SCAN predicts that ScSbSe2Te in R3m has a computed bandgap of 0.66 eV.
DFT (LDA) predicts that an In substitutional on Sn (In_Sn) in ZnSnO3 (zinc metastannate) in #155 (1 out of 8) (remark: doubtful) has a total spin moment ms of the cell of 0.442 μ_B and a maximum spin magnetic moment on a single atom of 0.048 μ_B.
PET-OMat-S (machine-learned potential) predicts that Cu6Zn in C2/m has an atomic volume of 12.1 Å³ per atom.
DFT-PBEsol predicts that PbIn6Sr3As5 in #189 (middle dopant pair) (remark: doubtful) has a defect pairing energy (negative when pairing is favourable) of -0.248 eV.
EAM (force field) gives the (11-20) surface of AlCu2Ni in #166 (7.8 Å thick) a specific surface energy of 1.57 J/m^2.
hybrid DFT (HSE06) predicts that the (11-20) surface of MgCdS2 in P3m1 (8.2 Å film) has a computed minimum direct band gap of 3.502 eV.
rev-vdW-DF2 gives a 2D slab of SnZrS4 in #10 (number of layers: 1) a computed minimum direct band gap of 0.793 eV.
rev-vdW-DF2 gives a 2D slab of ordered SnS0.5Se0.5 in #26 (number of layers: 1) a cleaving energy of 0.50 J/m^2.
DFT-PBEsol predicts that Cu2InGaO4 in P-3m1 has a compression modulus of 151 GPa.
DFT-PBEsol predicts that C substituting for N (next to 3 Al and 1 Ga) in GaAlN2 in Pmn21 (1 in 16) has a lattice parameter a of 3.168 Å, a lattice parameter b of 5.465 Å, a c lattice constant of 5.093 Å, a ⟨dNN⟩ (dopant site, 4-fold coordination) of 1.969 Å and a per-atom volume change ΔV/V0 of 1.029 %.
PET-MAD-S 1.6+D3(BJ) (machine-learned potential) predicts that ordered Rb0.25Na0.75H in #221 has a ΔHf of -0.17 eV per atom.
DFT (r2SCAN) gives the (100) surface of Zn2CdTe3 in #119 (8.8 Å thick) an E_vac − E_VBM of 5.44 eV.
PBE0@PBE predicts that a 2D slab of CdPSe3 in #148 (2-layer stack) has an EA of 3.80 eV.
DFT (r2SCAN) predicts that a neutral N vacancy defect (Vac_N) (next to 4 Ga) in AlGa2N3 in #186 (supercell size: 48 atoms) (remark: doubtful) has a total spin moment ms of the cell of 0.187 μ_B and a maximum spin magnetic moment on a single atom of 0.009 μ_B.
DFT-PBE predicts that ordered Hf0.5Zr0.5O2 in #11 has a computed minimum direct band gap of 4.307 eV.
DFT-PBE predicts that the (101) surface of theta-Al2Cu in I4/mcm (7.5 Å film) has a workfunction of 4.43 eV.
DFT-PBEsol gives a Ca substitutional on Ba (Ca_Ba) in Ir2BaP2 in #139 (1 out of 5) a lattice parameter a of 3.935 Å, a c lattice constant of 12.31 Å, a ⟨dNN⟩ (dopant site, 20-fold coordination) of 3.554 Å and a per-atom volume change ΔV/V0 of -1.789 %.
DFT-PBE predicts that Sr5Sb3O12 in #2 has an electronic density of states near the Fermi level (within about 0.4 eV) of 0.096 states/eV per atom.
MACE-MPA-0 (machine-learned potential) gives WMoC in Pna21 an isotropic shear modulus μ (Hill approximation) of 128.0 GPa, an E_VRH of 340.9 GPa, a Poisson's ratio νH in the Hill approximation of 0.332, a longitudinal sound speed in the polycrystalline material of 6.295 km s⁻¹, an isotropic aggregate VS of 3.159 km s⁻¹ and a Debye temperature derived from elastic moduli of 453.4 K.
DFT (LDA) gives a (110) film of CsCl (about 8 Å thick, with Tl for the outermost Cs) a computed minimum direct band gap of 2.587 eV.
DFT (r2SCAN) gives SnTiZrPb3O9 in #6 (remark: doubtful) an average electron effective mass of 3.99 m_0.
DFT-PBE predicts that the (100) surface of ordered Al0.5Ga0.5As in #115 (10.2 Å thick) has a computed bandgap of 0.81 eV.
HSE06@PBE gives Se substituting for Cl (9-fold site) in BaSrF2Cl2 in Imma (1 in 8) a computed widest band gap in the vicinity of the Fermi level of 3.842 eV, a computed energy gap between occupied and unoccupied states of 1.556 eV, a total spin moment ms of the cell of 1 μ_B and a maximum spin magnetic moment on a single atom of 0.350 μ_B.
DFT (r2SCAN) gives the (100) surface of GaNbO4 (gallium niobate) in #119 (5.7 Å thick) an E_vac − E_VBM of 6.74 eV.